Compound  Space group  Case  Theory  Remark  Result
a-InGaZnO (In:Ga:Zn = 1:3:6)  -  O atom (neighbours Zn at 1.86 Å (which has 3 O), Ga at 1.89 Å (4 O), Zn at 1.95 Å (3 O), Zn at 2.17 Å (3 O); 2.7 Å from the defect) at an O vacancy (charge 0; the missing O was bonded to 1 Ga and 2 Zn; nearest metals Zn at 1.6 Å, Ga at 1.6 Å, Zn at 2.2 Å, Zn at 2.6 Å and Ga at 3.3 Å)  r2SCAN ΔSCF  not checked against measurements; a learned potential made the glass  core-electron binding energy shift ΔCEBE of O 1s from the O mean in the defect-free film 0.55 eV
amorphous In-Ga-Zn oxide (In:Ga:Zn = 1:1:2)  -  O atom (of a hydroxyl; neighbours Zn at 1.99 Å (which has 4 O), Zn at 2.19 Å (5 O), In at 2.28 Å (6 O); H at 0.969 Å; 0.97 Å from the defect) at interstitial H (charge -1; as a hydroxyl; nearest metals Zn at 2.4 Å, Zn at 2.5 Å, In at 2.7 Å, Zn at 2.8 Å and Zn at 3.3 Å)  HSE06 ΔSCF on r2SCAN geometries  a learned potential made the glass; metals trap two of the electrons, and in HSE06 such forms are almost never as stable as charge +1; includes a lasting rearrangement of the glass; without the cell's charged background, about 0.2 eV higher per unit of positive charge  core-electron binding energy shift ΔCEBE of O 1s from the O mean in the defect-free film 1.75 eV
amorphous InGaZnO4 cooled from the melt at 270 K/ps  -  O atom (neighbours Zn at 1.96 Å (which has 2 O), Zn at 1.97 Å (4 O), In at 2.16 Å (6 O), In at 2.23 Å (5 O); 3.18 Å from the defect) at interstitial H (charge -1; as H on metal; nearest metals Zn at 1.6 Å, Ga at 2.4 Å, Ga at 2.6 Å, Zn at 3.3 Å and Zn at 3.4 Å)  r2SCAN ΔSCF  not checked against measurements; a learned potential made the glass; usually not the lowest form at this charge; includes a lasting rearrangement of the glass; without the cell's charged background, about 0.2 eV higher per unit of positive charge  core-electron binding energy shift ΔCEBE of O 1s from the O mean in the defect-free film 0.13 eV
anatase (TiO2)  -  Mg–H complex (Mg_Ti–H_i), charge -1, atom: O with 2 Ti at 1.86 Å and 1 Mg at 2.10 Å, 2.1 Å from the defect  HSE06 ΔSCF on r2SCAN geometries  such values missed their lab check  O 1s core-level shift relative to the perfect crystal -0.45 eV
adsorbate-free Mo (110) facet  -  O atom (bonded to C, and to 2 Mo of the surface) of intact adsorbed HCOOH, coverage = 0.89/nm2  r2SCAN ΔSCF on r2SCAN+rVV10 geometries  not checked against measurements  chemical shift of the oxygen 1s binding energy relative to oxygen bonded to carbon in HCOOH vapour, corrected by adding the work function of the adsorbate-free surface -2.94 eV; initial-state contribution to the O 1s core-level shift relative to O bonded to C in gas-phase HCOOH, with the work function of the adsorbate-free surface added 1.43 eV; electronic relaxation part of the work-function-corrected oxygen 1s XPS shift vs. O attached to C in HCOOH vapour (Φ of the adsorbate-free surface added) -4.37 eV
cubic Y2O3  Ia-3  Si on Y's site next to interstitial O, charge -1, on the Y site with 6 O at 2.25 to 2.33 Å, atom: O with 1 Si at 1.63 Å and 3 Y at 2.28 to 2.30 Å, part of the defect  HSE06 ΔSCF on r2SCAN geometries  such values missed their lab check  O 1s core-level shift relative to the perfect crystal 0.64 eV
a-InGaZnO (In:Ga:Zn = 4:2:3)  -  O atom (neighbours Ga at 1.94 Å (which has 4 O), In at 2.14 Å (5 O), In at 2.16 Å (6 O), In at 2.25 Å (6 O); 3.78 Å from the defect) at interstitial H (charge -1; as H on metal; nearest metals In at 1.9 Å, Ga at 2.0 Å, Ga at 2.1 Å, Ga at 2.8 Å and Zn at 3.4 Å)  r2SCAN ΔSCF  not checked against measurements; a learned potential made the glass; usually not the lowest form at this charge; without the cell's charged background, about 0.2 eV higher per unit of positive charge  core-electron binding energy shift ΔCEBE of O 1s from the O mean in the defect-free film -0.34 eV
adsorbate-free Rh (111) facet  -  O atom (bonded to 3 Rh of the surface) of reacted H2O2 (split into O (on Rh) and H2O (on Rh)), coverage = 1.01/nm2  RPBE ΔSCF on r2SCAN+rVV10 geometries  not checked against measurements; other products may be lower  O 1s BE shift from O bonded to H and O in H2O2 vapor, with the adsorbate-free surface's WF added -5.72 eV
a-InGaZnO (In:Ga:Zn = 2:3:1)  -  O atom (neighbours Ga at 1.88 Å (which has 5 O), Ga at 1.89 Å (4 O), Zn at 2.10 Å (4 O), Zn at 2.12 Å (6 O)), sample 1, generated by quenching, no defect introduced  LAK ΔSCF on r2SCAN geometries  not checked against measurements; a learned potential made the glass  core-electron binding energy shift ΔCEBE of O 1s from the O mean in the defect-free film -0.11 eV
TiN(001)/m-ZrO2(010)/TiN(001) (+5.5 O/nm²)  -  O atom (bonded to 1 Ti at 1.93 Å and 2 Zr at 2.04 to 2.17 Å; 1.9 Å into the monoclinic ZrO2(010) from the electrode's outer plane) in a stack  PBEsol ΔSCF on r2SCAN geometries  atoms' shifts narrowly missed their lab check; one small model of the interface; the shift's zero is unsure by a few tenths of an eV  ΔBE(O 1s) vs. the mean in monoclinic ZrO2(010) at 3–5.5 Å from the metal -0.40 eV; initial-state component of the O 1s binding-energy shift, referenced to the average peak position in m-ZrO2(010) between 3 and 5.5 Å from the metal -0.06 eV; contribution of final-state effects to the oxygen 1s core-level shift, measured from the mean line of atoms lying 3 to 5.5 Å from the metal in monoclinic ZrO2(010) -0.34 eV
amorphous Ga-Zn oxide (Ga:Zn = 1:5)  -  O atom (neighbours Zn at 1.91 Å (which has 3 O), Zn at 1.94 Å (3 O), Zn at 1.95 Å (5 O), Zn at 1.95 Å (4 O); 2.49 Å from the defect) at an O vacancy holding one H (charge -1; as H on metal; the missing O was bonded to 4 Zn; nearest metals Zn at 1.4 Å, Zn at 1.6 Å, Zn at 1.8 Å, Zn at 2.2 Å and Zn at 3.6 Å)  HSE06 ΔSCF on r2SCAN geometries  not checked against measurements; a learned potential made the glass; metals trap two of the electrons, and in HSE06 such forms are almost never as stable as charge +1; without the cell's charged background, about 0.2 eV higher per unit of positive charge  core-electron binding energy shift ΔCEBE of O 1s from the O mean in the defect-free film -0.33 eV
amorphous HfO2 layer between (001)-oriented TiN electrodes with an additional 5.2 oxygen atoms per square nanometre  -  O atom (bonded to 1 Ti at 1.96 Å and 2 Hf at 2.09 to 2.24 Å; 2.3 Å from the defect's centre; 2.1 Å into the amorphous HfO2 from the electrode's outer plane) at an O vacancy (2.1 Å into the amorphous HfO2 from the electrode's outer plane) in a stack  r2SCAN ΔSCF  atoms' shifts narrowly missed their lab check; one small model of the interface; the stack has a lower, rebuilt form  EB(O 1s, with defect) − EB(O 1s, same atom without defect) 0.39 eV